Task: estimate the r2SCAN+rVV10 result for cubic CrN(100) covered by pyrite-type PdAs2(100).
Answer: shortest distance across the interface 2.51 angstrom and interface dipole Δ 1.14 eV